Calculations on splitting of chemisorbed Al(C2H5)F into adsorbed Al(C2H5) and a fluorine adatom on Al-terminated RuAl(100) with rev-vdW-DF2 yield an Al-F bond length in the transition state (breaking bond) of 3.69 Å, an absolute value of the transition-state imaginary frequency, frozen slab of 45 cm⁻¹, a net adsorbate charge at the transition state from Bader analysis of -1.34 e and a zero-point energy correction to the forward activation energy of -0.05 eV.
Calculations on a C atom (in C8H19MoN2O; bonded to N and 3 C; one of 2 alike) of the adsorbed product of the step O-Mo(NtBu)2(NMe2)* + H2O → O-Mo(NtBu)2(OH)* + HNMe2 (earlier: Mo(NtBu)2(NMe2)2 binds at O-H and loses NMe2 as HNMe2) on α-cristobalite SiO2(101) with 4.9 single silanols per nm² (coverage 0.61 per nm²) with r2SCAN+rVV10 (remark: the product may have lower forms) yield a r(C-N) of 1.45 Å, a C–C bond length of 1.53 Å and a height relative to the topmost heavy atom of the surface before adsorption of 3.2 Å.
Calculations on a single Ru adatom on Mo(110) with Pt in a quarter of its top layer with r2SCAN+rVV10 (remark: the added element's arrangement is assumed) yield a d_min(adatom–Mo) at the saddle point of the lowest-energy hopping path of 2.18 Å, a Δz from the clean surface's topmost atom, at the saddle point of the hop with the lowest activation energy of 1.79 Å, a Bader charge at the transition state for the most favourable hop of -0.29 e and an unsigned Hirshfeld spin moment of the adatom in the transition state for the easiest hop of 0.00 μB.
With PBE0-D3(BJ)/SMD//B3LYP-D4, we obtain for H3PO4-induced Ge-Ge bond breaking in GeH2(GeH3)-GeH3 (a germanium cluster model) in water (reactants plus 3 explicit H2O, etchant conc. 1 M, direct non-adduct route) (remark: this method missed its lab check; ωB97M-V's barriers for Ge and SiGe are far above those from measured etch rates) an activation free energy at 25 °C (largest rise from the reactants or any earlier minimum) of 168.2 kJ/mol and a common logarithm of the transition-state theory (TST) rate per bond per second in 1 molar etchant at 25 °C of -16.7.
With HSE, we obtain for Ga and Lu co-doped wurtzite AlN (8.33% and 8.33% of cation sites, respectively) (0 GPa, Al40Ga4Lu4N48 quasirandom supercell, single configuration) (remark: the same calculation in r2SCAN+rVV10 missed its lab check) an ion-clamped dielectric constant perpendicular to c of 4.40 and an out-of-plane optical dielectric constant (parallel to c) of 4.56.
With transition-state theory on r2SCAN+rVV10, we obtain for the reaction Si-H* + MoO2Cl2 → Si-(MoO2Cl2·H)* on Si(110) covered by a monolayer of hydrogen (one atom bound to each uppermost Si) (in-plane cell area 1.25 nm², pressure of the gas 10 Pa) (remark: this method missed its lab check on sticking probabilities; with estimated vibrations) an activation energy for reaction out of the adsorbed state from the Arrhenius equation at 250 °C of 0.81 eV, a log10 of the frequency factor for reaction of the adsorbed molecule in s⁻¹ at 250 °C of 11.8, a decadic logarithm of the rate coefficient in s⁻¹ for reaction out of the adsorbed state at 250 °C of 4.0, a log10 of the reverse rate constant in s⁻¹ at 250 °C of 2.9 and a log10 of forward reaction events per site per second at 250 °C, disregarding the reverse reaction of -5.7.
Calculations on a surface Cl atom (bonded to 2 Ga; 0.3 Å below the surface's top heavy atom; one of 3 alike) of GaN(0001) with a 3:4 ratio of adsorbed Cl to top-layer Ga with r2SCAN ΔSCF on r2SCAN+rVV10 geometries (remark: its lab check passed, but had no case like this; the slab has an unscreened polarization field) yield a Cl 2p3/2 core ionization energy (vacuum-level reference, calibrated using one measured peak) of 204.92 eV.
With ωB97M-V/SMD//B3LYP-D4, we obtain for the aqueous cleavage of the Si-O bond of Si(OH)-O at a corner of the prism Si6O9, on the edge between its two triangles, whose other corners bear H (a cluster model of SiO2) by water (microsolvated by 3 additional waters, in pure water, associative channel) (remark: this method missed its lab check; the change with temperature is unreliable) an activation free energy at 80 °C (largest rise from the reactants or any earlier minimum) of 106.4 kJ/mol, a per-bond log10 TST rate (rate in s⁻¹) in water alone at T = 80 °C of -2.9, an activation free energy at 160 °C (largest rise from the reactants or any earlier minimum) of 121.2 kJ/mol and a per-bond log10 TST rate (rate in s⁻¹) in water alone at T = 160 °C of -1.7.
With PBE0-D3(BJ)/SMD//B3LYP-D4 with no outer waters, we obtain for the aqueous conversion of [Co(C4H3O6)(H2O)3]⁻ (octahedral, quartet, ligand bound by 1 alcohol O, 1 alcohol OH and 1 carboxyl O, protonated at coordinated alcohol O) to [Co(C4H3O6)(H2O)4]⁻ (octahedral, quartet, ligand bound by 1 alcohol O and 1 alcohol OH, protonated at coordinated alcohol O) (balanced by liquid water; ligand, in any protonation state: L-tartrate) (remark: not checked against measurements) a standard Gibbs energy difference (products − reactants) at 25 °C of 12.4 kJ/mol.
With HSE, we obtain for tetragonal (P42/nmc) Hf0.75Zr0.25O2 with uncompensated vacancies on 4.69% of the O sites (stress-free, one quasi-random Hf24Zr8O61 cell) (remark: not checked against measurements) a calculated energy gap (counting any defect levels) of 1.63 eV.
Calculations on the gas-phase dissociative ionization e⁻ + NiCp → Ni⁺ + Cp + 2 e⁻ with ωB97M-V//ωB97X-D3(BJ) (remark: not checked against measurements; unsure, as CCSD(T) disagrees) yield a minimum energy thermochemically required for the reaction at 0 K of 10.43 eV.
With rev-vdW-DF2//r2SCAN+rVV10, we obtain for Hf(OiPr)4 adsorbed on bare Cu2O(111) (associative (non-dissociative) adsorption at 0.81 nm⁻²) (remark: not checked against measurements; counts from the monomer, though the vapour can be largely dimers) an adsorbate binding energy E_b (more negative = stronger binding) of -3.29 eV.
With ωB97M-V//ωB97X-D3(BJ), we obtain for gaseous SnO(OH) (name: hydroxooxotin) a proportion of O 2p character in the vertically ionised molecular orbital of 43 %, a proportion of Sn 5s character in the vertically ionised molecular orbital of 30 %, a proportion of Sn 5p character in the vertically ionised molecular orbital of 23 % and an RMS radius of the orbital vacated by vertical ionization of 1.8 Å.
Calculations on pseudomorphic V/Mo(110) (3 atomic layers) with r2SCAN+rVV10 yield a Φ of 3.74 eV, a d_min(first layer–Mo_sub) of 2.60 Å, a Bader charge q per atom, first atomic layer of 0.29 e, an absolute Hirshfeld spin moment per atom of the top layer of 2.04 μB and a top-layer d-band center, ε_d − E_F of 0.66 eV.
Calculations on TaCl5(ads) on a-HfO2, OH site density 6.7 /nm² (associative (non-dissociative) adsorption at 0.84 nm⁻²) with rev-vdW-DF2//r2SCAN+rVV10 (remark: not checked against measurements; one small patch, and a learned potential made the glass; a bond of the surface opens) yield an adsorbate binding energy E_b (more negative = stronger binding) of -2.16 eV.
Calculations on an O atom (bonded to 1 In and 2 Ga; 3.16 Å from the defect) at an O vacancy (charge 0; the missing O was bonded to 2 In, 1 Ga and 1 Zn; nearest metals Ga at 1.6 Å, In at 1.7 Å, Zn at 2.1 Å, In at 2.5 Å and In at 3.5 Å) in amorphous indium gallium zinc oxide with an atomic ratio of In:Ga:Zn = 2:3:1 with r²SCAN (remark: not checked against measurements; a learned potential made the glass; with the core hole its sign may differ) yield an initial-state O 1s binding energy relative to the average for oxygen in the defect-free film of 0.40 eV and a change in the atom's initial-state O 1s binding energy on introducing the defect of -0.15 eV.
With ωB97M-V//ωB97X-D3(BJ), we obtain for the gas-phase protolysis MoCp(CO)2(NO) + CH3OH → Mo(CH3O)(CO)2(NO) + CpH an Eckart tunnelling factor κ at 100 °C for the highest TS of 1, an Eckart tunnelling factor κ at 200 °C for the highest TS of 1, an Eckart tunnelling factor κ at 300 °C for the highest TS of 1 and an Eckart tunnelling factor κ at 400 °C for the highest TS of 1.
With RPBE ΔSCF on r2SCAN+rVV10 geometries, we obtain for a C atom (in C6H14NSi; bonded to H, N and 2 C; one of 2 alike) of reacted SiH3(NiPr2) (split into C6H14NSi (on Rh) and 3 × H (on Rh)) on bare Rh(111) (coverage 1.01 per nm²) (remark: its lab check passed, but had no case like this; other products may be lower; the hole is probably overscreened in this small cell; a charge-transfer final state, so the main line may lie higher) a C 1s binding energy (referenced to the Fermi level, calibrated to one measured line) of 285.88 eV.
With PBE0-D3(BJ)//ωB97X-D3(BJ), we obtain for the electron-induced heterolytic cleavage LuI3 → LuI2⁺ + I⁻ in the gas phase (remark: not checked against measurements) a minimum energy thermochemically required for the reaction at 0 K of 7.57 eV.
With RPBE, we obtain for H at the coincidence boundary between Rh (111) and Ti (0001) (areal solute density 1/1.00 nm⁻², commensurate 16:13 surface cells, θ = 13.9°, ε(Ti) = 1.6%, 1.6%) (remark: the same calculation in r2SCAN missed its lab check; an idealized interface, with no sites tried inside the Ti; the conductor would break within itself first) an effect of solute on work of separation, per solute atom, Rice-Wang (positive = cohesion-enhancing, negative = embrittling), Ti-side fracture surface carrying the solute of -0.46 eV.
With r²SCAN, we obtain for an In atom (bonded to 5 O; 3.49 Å from the defect) at an O vacancy holding two H (charge +2; as one H on metal and a hydroxyl; the missing O was bonded to 2 Ga and 1 Zn; nearest metals Ga at 1.9 Å, Ga at 1.9 Å, Zn at 2.6 Å, In at 3.6 Å and Ga at 3.8 Å) in a-InGaZnO4 (low density, 5.24 g/cc) (remark: such values missed their lab check, which had only other elements; a learned potential made the glass) a ¹¹⁵In nuclear quadrupole coupling constant (C_Q) of -246 MHz and a η_Q of 0.63.
With RPBE//r2SCAN+rVV10, we obtain for the removal of one surface atom as TiO2(g) on initially bare TiN(100), after adsorbing 22.4 O per nm² (0.71 nm² cell) (remark: not checked against measurements; a rebuilt layer, which a real surface needn't reach; an upper bound; the slab may be too thin) a ΔE_removal at the most favorable site found, with any ligands drawn from the surface of 5.29 eV.
With RPBE, we obtain for a 2-atom Ti cluster on Ru(0001), with a full layer of H in fcc hollows (energetically lowest form found, including reactive binding to the surface) (remark: the same calculation in r2SCAN+rVV10 missed its lab check; it reacts with the surface, and a lower structure may well be missing) a cluster binding energy per atom vs. separated adatoms on the surface (positive = bound) of 0.44 eV, an E_form per atom (vs. bulk metal) of -0.30 eV and an E_b = (E_slab + n E_atom − E_cluster/slab)/n of 5.12 eV.
Calculations on a free pair of neutral sodium and magnesium atoms (collision: head-on, energy: CM frame, electronic state: lowest found) with scalar-relativistic Hartree-Fock (remark: not checked against measurements) yield an internuclear separation at closest approach for E = 1000 eV of 0.3369 Å and an internuclear separation at closest approach for E = 3000 eV of 0.204 Å.